Simulation summary

Task: estimate the DFT-r2SCAN result for Zn16SnP12 (space group C2/c).
Answer: net magnetic moment 0.00 μB/atom

Q: What does HSE06+D3 give for PtSn2Se6 (space group R-3)?
A: The net magnetic moment is 0.00 μB/atom.

Task: estimate the r²SCAN+rVV10 result for BiGeO4 (space group I41/a).
Answer: net magnetic moment 0.00 μB/atom

Q: What does rev-vdW-DF2 give for NaBeB4 (space group Cmcm)?
A: The net magnetic moment is 0.00 μB/atom.

Q: What does DFT-r2SCAN give for Mo3Re5 (space group R32)?
A: The net magnetic moment is 0.00 μB/atom.

Q: What does DFT-r2SCAN give for YScTe2Se2 (space group P21/c)?
A: The net magnetic moment is 0.00 μB/atom.

Task: estimate the DFT-r2SCAN result for LiAlSi3C4 (space group Pmn21).
Answer: net magnetic moment 0.00 μB/atom

Task: estimate the DFT-r2SCAN result for BaAgSeF (space group P4/nmm).
Answer: net magnetic moment 0.00 μB/atom

Q: What does DFT-r2SCAN give for Cs2BiVO6 (space group Pnma)?
A: The net magnetic moment is 0.00 μB/atom.

Task: estimate the r²SCAN+rVV10 result for CoGaTe3 (space group P-3m1).
Answer: net magnetic moment 0.00 μB/atom

Q: What does DFT-r2SCAN give for KGeTaO5 (space group Pna21)?
A: The net magnetic moment is 0.00 μB/atom.

Q: What does DFT-HSE06 give for CdZnSi2P4 (space group I-4)?
A: The net magnetic moment is 0.00 μB/atom.

Q: What does DFT-HSE06 give for LaZnO2F (space group Pnma)?
A: The net magnetic moment is 0.00 μB/atom.

Task: estimate the r²SCAN+rVV10 result for HfAu2 (space group I4/mmm) (remark: the magnetic order is undecided).
Answer: net magnetic moment 0.06 μB/atom

Task: estimate the r²SCAN+rVV10 result for YB (space group P6/mmm).
Answer: net magnetic moment 0.24 μB/atom

Q: What does DFT-HSE06 give for Bi14O20(SO4) (space group Cm)?
A: The net magnetic moment is 0.00 μB/atom.